{"formula": "aluminum nitride (AlN)", "case": "B_{Al}–V_{Al}, charge -1, spin 1, about C1 symmetry, nucleus: Al with 4 N at 1.87 to 1.93 Å, 3.02 Å from the atom with the most spin", "xc": "r²SCAN on HSE06 geometries", "remark": "the isotropic part lacks core polarization", "isotropic ²⁷Al hyperfine coupling a [MHz]": -13.7, "axial ²⁷Al hyperfine coupling b (A∥ = a + 2b) [MHz]": 0.38}
{"formula": "baddeleyite-type hafnium oxide", "case": "W_{Hf}–H_{i}, total magnetic moment 2 μB for q = +1 and 1 μB for q = 0, metastable configuration at q = +1", "xc": "HSE06 + one-dimensional multiphonon theory", "remark": "a lower electronic state was found; the carrier changes its orbital on the way; one vibration describes it poorly; the host also self-traps holes; such values missed their lab check badly, and real capture can be far faster", "direct multiphonon capture cross-section at 300 K (hole capture at charge 0) [cm²]": 4.1e-17, "direct multiphonon capture cross-section at 150 K (hole capture at charge 0) [cm²]": 5.2e-17, "direct multiphonon capture cross-section at 450 K (hole capture at charge 0) [cm²]": 4.1e-17, "direct multiphonon capture coefficient at 300 K (hole capture at charge 0) [cm³/s]": 2.7e-10, "activation energy of the capture cross-section near 300 K (hole capture at charge 0) [eV]": 0.00}
{"formula": "a-SiO2 (4.1 OH/nm²)", "case": "band of the bend of OH bonded to Hf (mixed with the torsion of OH bonded to Si; one mode per cell) at the reacting site before the step O-H* + O-Hf(OH)3* → (O)2Hf(OH)2* + H2O (earlier: HfCl4 binds at O-H and loses Cl as HCl, then H2O replaces the grafted group's Cl with OH, releasing HCl (three times)), cell covering 1.5 square nanometres", "xc": "PBEsol", "remark": "not checked against measurements; one small patch, and a learned potential made the glass; less sure, as it couples to atoms that were held", "infrared intensity (per cell, field normal to the surface) [km/mol]": 1.4}
{"formula": "Si–O bond cleavage in SiF3-OSiH3 (a cluster model of SiO2) by OH⁻ in aqueous solution", "case": "1 M etchant, 2 more waters treated explicitly, associative channel", "xc": "ωB97M-V/C-PCM//B3LYP-D4", "remark": "this method missed its lab check; no saddle was found, so a constrained structure stands in for it", "Gibbs energy of the first transition state relative to the separated reactants (Si-O forms and H transfer, 25 °C) [kJ/mol]": 33.0}